Calculations on an ordered monolayer of the carboxylic acid C7H5F9O2 (R-COOH → RCOO* + ½ H2, R = 1H,1H,2H,2H-perfluorohexyl) on bare Ni(111) (2.75 molecules per nm², 1 per cell) with rev-vdW-DF2 (remark: this kind of calculation missed its lab check; such tilts were far too large) yield a tilt of the tails from the surface normal of 54 degrees.